According to GGA-PBE, Y2Zr2O7 (space group Fd-3m) (remark: doubtful) has a formation energy from the elements of -3.50 eV per atom. Experiment gives Y2Zr2O7 (Fm-3m) a formation enthalpy of -985.18 kcal/mol (298 K).

According to GGA-PBEsol, BaSnO2 (space group P21/c) has a formation energy from the elements of -2.08 eV per atom.

According to r²SCAN, hexagonal Cl1 Mg2 P1 (space group P-6m2) has a formation energy from the elements of -1.12 eV per atom.

At the r²SCAN+D3(BJ) level, Al3PAs2 (space group I-4m2) (remark: doubtful: it includes the strain energy of another functional's geometry) shows a formation energy from the elements of -0.64 eV per atom.

At the BLYP level, LuAl3 (space group P63/mmc) (remark: doubtful: it includes the strain energy of another functional's geometry) shows a formation energy from the elements of -0.38 eV per atom.

At the PET-OMat-S (machine-learned potential) level, trigonal Cd1 Se1 Te1 Zn1 (space group P3m1) shows a formation energy from the elements of -0.50 eV per atom.

At the PBEsol+D3(BJ) level, rhombohedral Cl6 In1 Li1 Rb2 (space group R-3m) (remark: doubtful: it includes the strain energy of another functional's geometry) shows a formation energy from the elements of -1.81 eV per atom.

At the rev-vdW-DF2 level, cubic S3 Se1 (space group Im-3m) shows a formation energy from the elements of 0.23 eV per atom.

According to SevenNet-l3i5 (machine-learned potential), rhombohedral C3 Ge2 Si4 Sn1 (space group R3m) (remark: doubtful: it relaxed to a cell whose proportions differ from the given one's by over 8%) has a formation energy from the elements of 0.33 eV per atom.

According to LDA, orthorhombic Ca1 O6 Sr1 Ta1 V1 (space group Pmmm) (remark: doubtful: it includes the strain energy of another functional's geometry) has a formation energy from the elements of -3.30 eV per atom.

At the GGA-PBEsol level, La2InScO6 (space group R3) shows a formation energy from the elements of -3.10 eV per atom.

At the GGA-PBEsol level, monoclinic Al2 Ga1 N4 Sc1 (space group Pm) shows a formation energy from the elements of -1.25 eV per atom.

According to r²SCAN, clinoenstatite-type MgGeO3 (remark: doubtful: it includes the strain energy of another functional's geometry) has a formation energy from the elements of -2.37 eV per atom. Experiment gives MgGeO3 (phase not stated) a formation enthalpy of -1208.3 kJ/mol, or -2.5046 eV/atom (298 K).

At the PET-OMat-S (machine-learned potential) level, a two-dimensional structure of orthorhombic B1 N1 (space group Fmm2) (1-layer slab) (remark: doubtful: it includes the strain energy of another functional's geometry) shows a formation energy from the elements of -1.33 eV per atom.

According to SevenNet-l3i5 (machine-learned potential), Ba5SrGaBiO2 (space group Pmm2) has a formation energy from the elements of -1.38 eV per atom.

At the LDA level, tetragonal C1 N1 Nb1 Ta1 (space group I-4m2) (remark: doubtful: it includes the strain energy of another functional's geometry) shows a formation energy from the elements of -1.01 eV per atom.

According to r²SCAN+D3(BJ), a two-dimensional structure of trigonal Ge1 S1 Se1 (space group P3m1) (1-layer slab) has a formation energy from the elements of -0.17 eV per atom.

At the r²SCAN level, YSc2N3 (space group P4/mmm) shows a formation energy from the elements of -2.08 eV per atom.

According to r²SCAN, a two-dimensional structure of monoclinic Se4 Ti1 Zr1 (space group P2/m) (1-layer slab) (remark: doubtful: it includes the strain energy of another functional's geometry) has a formation energy from the elements of -1.39 eV per atom.

According to PET-OMAD-S (machine-learned potential), Hf3W3C5N (space group P31m) has a formation energy from the elements of -0.41 eV per atom.

At the PW91 level, a two-dimensional structure of Br5 Cl1 Cr2 shows a formation energy from the elements of -1.04 eV per atom.

At the LDA level, Ba4Sc2TaNbO12 (space group I4/mmm) shows a formation energy from the elements of -3.49 eV per atom.

At the GGA-PBE level, tetragonal Al5 Cu3 Ni2 (space group P4/mmm) shows a formation energy from the elements of -0.38 eV per atom.

At the r²SCAN level, hexagonal La2O3 (remark: doubtful: it includes the strain energy of another functional's geometry) shows a formation energy from the elements of -3.75 eV per atom. As measured, it has a formation enthalpy of -3.7291 eV/atom (298 K).